Computed values

Q: What does HSE12 give for tetragonal intermetallic MgSc2Fe (P4/mmm) (remark: without LO-TO splitting)?
A: The highest optical phonon frequency at Γ is 297 cm^-1.

Q: What does MACE-MPA-0 (machine-learned potential) give for orthorhombic intermetallic RuNiCo6 (Pmm2) (remark: without LO-TO splitting)?
A: The highest optical phonon frequency at Γ is 268 cm^-1.

Q: What does SevenNet-l3i5 (machine-learned potential) give for YIr2P2 (P4/nmm) (remark: without LO-TO splitting)?
A: The highest optical phonon frequency at Γ is 416 cm^-1.

Q: What does MACE-MPA-0 (machine-learned potential) give for IrRu4Ni3 (P2/m) (remark: without LO-TO splitting)?
A: The highest optical phonon frequency at Γ is 201 cm^-1.

Task: estimate the MACE-MPA-0 (machine-learned potential) result for hexagonal intermetallic Co4PdRu3 (P-6m2) (remark: not the ground state; without LO-TO splitting).
Answer: highest optical phonon frequency at Γ 219 cm^-1

Q: What does SevenNet-0 (machine-learned potential) give for tetragonal scandium bismuth selenide Sc5Bi4Se (I4/mmm) (remark: without LO-TO splitting)?
A: The highest optical phonon frequency at Γ is 232 cm^-1.

Q: What does MACE-MPA-0 (machine-learned potential) give for orthorhombic intermetallic CeNiAlGa3 (Cmcm) (remark: without LO-TO splitting)?
A: The highest optical phonon frequency at Γ is 331 cm^-1.

Task: estimate the PET-MAD-S 1.6 (machine-learned potential) result for monoclinic intermetallic W4Ru5Ag (C2/m) (remark: without LO-TO splitting).
Answer: highest optical phonon frequency at Γ 248 cm^-1

Task: estimate the r2SCAN+D3(BJ) result for tetragonal magnesium copper oxide MgCuO2 (I4mm) (remark: doubtful; without LO-TO splitting).
Answer: highest optical phonon frequency at Γ 713 cm^-1

Task: estimate the GGA-PBEsol result for monoclinic nickel iridium germanide NiIrGe2 (P21/m) (remark: without LO-TO splitting).
Answer: highest optical phonon frequency at Γ 277 cm^-1

Q: What does PET-OMAD-S (machine-learned potential) give for orthorhombic barium bismuth iodide Ba4BiI5 (Immm) (remark: without LO-TO splitting)?
A: The highest optical phonon frequency at Γ is 111 cm^-1.

Task: estimate the PBEsol+D3 result for monoclinic ordered Mg0.5Cd0.25Zn0.25O (Pm) (remark: without LO-TO splitting).
Answer: highest optical phonon frequency at Γ 593 cm^-1

Q: What does PET-MAD-S 1.6 (machine-learned potential) give for Ba2HFBr2 (P-4m2) (remark: without LO-TO splitting)?
A: The highest optical phonon frequency at Γ is 805 cm^-1.

Q: What does rVV10 give for monoclinic Cl4H2Si2 (P21/c) (external pressure of 4 GPa) (remark: without LO-TO splitting)?
A: The highest optical phonon frequency at Γ is 2285 cm^-1.

Q: What does rVV10 give for orthorhombic C6H2Br2N2O (P212121) (external pressure of 1 GPa) (remark: without LO-TO splitting)?
A: The highest optical phonon frequency at Γ is 3139 cm^-1.

Task: estimate the MACE-MPA-0 (machine-learned potential) result for hexagonal sodium nickel copper arsenide Na2NiCuAs2 (P-6m2) (remark: without LO-TO splitting).
Answer: highest optical phonon frequency at Γ 238 cm^-1

Q: What does GGA-PBEsol give for tetragonal intermetallic Mn2Ir4TlAl (P4/mmm) (remark: not the ground state; without LO-TO splitting)?
A: The highest optical phonon frequency at Γ is 358 cm^-1.

Q: What does rVV10 give for monoclinic C4H10F4GeS2 (P21/c) (remark: without LO-TO splitting)?
A: The highest optical phonon frequency at Γ is 3104 cm^-1.

Q: What does r²SCAN give for cubic intermetallic CaPb3 (Pm-3m) (remark: without LO-TO splitting)?
A: The highest optical phonon frequency at Γ is 149 cm^-1.

Q: What does PET-OMat-S (machine-learned potential) give for Pd2Si (Fm-3m) (remark: without LO-TO splitting)?
A: The highest optical phonon frequency at Γ is 307 cm^-1.

Task: estimate the SevenNet-l3i5 (machine-learned potential) result for tetragonal AsC4HfZr4 (I4/mmm) (remark: without LO-TO splitting).
Answer: highest optical phonon frequency at Γ 632 cm^-1

Task: estimate the GGA-PBEsol result for cotunnite (lead chloride) (remark: without LO-TO splitting).
Answer: highest optical phonon frequency at Γ 219 cm^-1

Q: What does MACE-MPA-0 (machine-learned potential) give for Al4SiO8 (C2/m) (remark: without LO-TO splitting)?
A: The highest optical phonon frequency at Γ is 897 cm^-1.

Task: estimate the MACE-MPA-0 (machine-learned potential) result for monoclinic barium tin telluride Ba2SnTe3 (C2/c) (remark: without LO-TO splitting).
Answer: highest optical phonon frequency at Γ 110 cm^-1